When NbTiPb₂O₆ (space group Fm3̄m) is calculated with DFT (PBEsol), the density of states within about 0.4 eV of the Fermi level is 0.266 states/eV per atom.

When the neutral palladium vacancy in GaPd₂Ba (space group Pmmn) (cell size N_atoms = 32) is calculated with DFT (r2SCAN), the density of states within about 0.4 eV of the Fermi level is 0.380 states/eV per atom.

We ran hybrid DFT (HSE06) on the neutral carbon vacancy (next to 6 Hf) in HfNbCSn (space group P3̄m1) (cell size N_atoms = 32) and found that its density of states within about 0.4 eV of the Fermi level is 0.358 states/eV per atom.

We ran DFT (PBEsol) on the neutral antimony vacancy in Ti₄SbN₂S (space group P6̄m2) (cell size N_atoms = 32) and found that its density of states within about 0.4 eV of the Fermi level is 0.550 states/eV per atom.

When neutral hydrogen at an interstitial site in CoTa₄P (space group P4/mcc) (cell size N_atoms = 24) is calculated with DFT (r2SCAN), the density of states within about 0.4 eV of the Fermi level is 0.619 states/eV per atom.

We ran DFT (r2SCAN) on Tl2WCl4Br2 (space group C2/m) and found that its density of states within about 0.4 eV of the Fermi level is 0.792 states/eV per atom.

When a hafnium-for-strontium substitution in PdSr₂Ba (space group Cmcm) (1/12 substitution) is calculated with DFT (PBEsol), the density of states within about 0.4 eV of the Fermi level is 0.881 states/eV per atom.

We ran HSEsol on a palladium-for-vanadium substitution in A15 PtV₃ (space group Pm3̄n) (1/24 substitution) (remark: doubtful: the cell isn't fully relaxed) and found that its density of states within about 0.4 eV of the Fermi level is 0.719 states/eV per atom.

When a hafnium-for-platinum substitution in isoferroplatinum (Pt₃Fe) (1/24 substitution) is calculated with BEEF-vdW (remark: not the ground state), the density of states within about 0.4 eV of the Fermi level is 0.987 states/eV per atom, the spin polarisation near the Fermi level is -44.16 % and the largest spin moment on one atom is 3.159 μB.

When Cd substituting for Ag in Sc5Co2Ag (space group Fmmm) (1 in 4) is calculated with hybrid DFT (HSE06), the density of states within about 0.4 eV of the Fermi level is 0.733 states/eV per atom.

We ran rev-vdW-DF2 on a silver-for-silicon substitution in pentatitanium trisilicide (space group P6₃/mcm) (1/12 substitution) and found that its density of states within about 0.4 eV of the Fermi level is 0.790 states/eV per atom.

We ran DFT-LDA on Ca6PdSb2 (space group P-62m) and found that its density of states within about 0.4 eV of the Fermi level is 0.611 states/eV per atom.